Formula & Space group & System & Functional & Remark & Result \\
\hline
wurtzite AlN & P6$_{3}$mc, hexagonal & $\mathrm{Sc_{Al}}$–$\mathrm{Li_{Al}}$ complex, charge -1, spin 1/2, about Cs symmetry, nucleus: N with 3 Al at 1.82 to 1.85 Å and 1 Li at 1.95 Å, 3.21 Å from the atom with the most spin, mean of 2 alike & DD-PBE0 on HSE06 geometries & - & isotropic part of the nitrogen-14 hyperfine tensor 4.30 MHz; ¹⁴N dipolar HFCC A$_{dip}$ (A∥ = A$_{iso}$ + 2A_dip) 2.84 MHz; net spin within the atom's Voronoi cell 0.053 electrons \\
α-GaN & - & $\mathrm{Vac_{N}}$–$\mathrm{In_{Ga}}$ complex, charge 0, spin 1/2, about Cs symmetry, nucleus: N with 4 Ga at 1.94 to 1.95 Å, 5.05 Å from the atom with the most spin, mean of 2 alike & PBEsol on HSE06 geometries & - & isotropic part of the nitrogen-14 hyperfine tensor 20.8 MHz; ¹⁴N dipolar HFCC A$_{dip}$ (A∥ = A$_{iso}$ + 2A_dip) 1.68 MHz; ¹⁴N nuclear quadrupole coupling constant 0.22 MHz; net spin within the atom's Voronoi cell 0.041 electrons \\
beta-Si3N4 & P63/m & B on Si's site next to Mg on Si's site, charge -2, spin 1/2, about Cs symmetry, nucleus: N with 1 B at 1.60 Å and 2 Si at 1.72 to 1.73 Å, 2.52 Å from the atom with the most spin, mean of 2 alike & r²SCAN on HSE06 geometries & in a test radical the isotropic part was over 25% off the all-electron value & isotropic part of the nitrogen-14 hyperfine tensor 7.87 MHz; ¹⁴N dipolar HFCC A$_{dip}$ (A∥ = A$_{iso}$ + 2A_dip) 2.37 MHz \\
BN & F$\bar{4}$3m, cubic & $\mathrm{O_{N}}$–$\mathrm{C_{B}}$ complex, charge -1, spin 1/2, about Cs symmetry, nucleus: N with 4 B at 1.54 to 1.59 Å, 2.42 Å from the atom with the most spin & PBEsol on HSE06 geometries & - & isotropic part of the nitrogen-14 hyperfine tensor 5.19 MHz; ¹⁴N dipolar HFCC A$_{dip}$ (A∥ = A$_{iso}$ + 2A_dip) 0.77 MHz; ¹⁴N nuclear quadrupole coupling constant -0.53 MHz; net spin within the atom's Voronoi cell 0.015 electrons \\